Within HSE06 at r2SCAN's lattice, the complex formed by a native O interstitial and H in an interstitial position (O$_{\mathrm{i}}$–H$_{\mathrm{i}}$) in IGZO (InGaZnO$_{4}$) (#10) (Ga and Zn ordered in rows, charge +1, C1 symmetry, local vibrational mode: the highest of 4, mainly a stretch of O-H) (remark: rough, as the stretch pulls hard on its neighbours) is found to have a harmonic vibrational frequency of 3391 cm-1.
Within GGA-PBEsol, a Mo self-adatom on Mo(110) with 25 at.% Cu in the outermost layer (remark: the same calculation in r2SCAN+rVV10 missed its lab check on metal adatoms; the added element's arrangement is assumed) is found to have an atomic adsorption energy with respect to the isolated atom (negative means binding) of -5.801 eV.
The reaction Hf* + 4 F* + C2H6(g) → Hf vacancy + HfF3(C2H5)(g) + HF(g) at a top Hf atom (originally bonded to already come out onto the surface, 6.3 Å from its site, and has 6 F) on fluorinated monoclinic HfO$_{2}$($\bar{1}$11) surface at a F coverage of 18.3 nm⁻² (in a rebuilt form of the surface, 1.31 nm² cell) was studied in ωB97M-V//r2SCAN+rVV10 (remark: r2SCAN+rVV10 missed its lab check on which materials etch; the surface has many rebuilt forms, and lower ones may exist; the surface is metastable, as it has a lower form), where its overall ΔE per removed atom equals 5.25 eV.
Within GGA-PBEsol, anatase TiO2 with 1 Ga for Ti and 1 P for Ti in 16 formula units (lowest arrangement found, stress-free, space group P1, the ideal anatase cell's axes a ≤ b, single domain at 0 K and fixed strain) (remark: the same calculation in r2SCAN+rVV10 missed its lab check; the cell is polar, so this may be a frozen ferroelectric's response) is found to have a large-signal permittivity along b over ±1 MV/cm of 52.0, a ΔP$_{b}$ at 1 MV/cm (stiffer polarity) of 4.50 μC cm⁻², an ESD at 1 MV/cm along b (stiffer bias polarity) of 2.23 J/cm³, a b-axis polarisation at 1 MV/cm relative to zero field (softer sense) of 4.54 μC cm⁻² and a stored energy density at 1 MV/cm along the b axis for the softer field polarity of 2.25 J/cm³.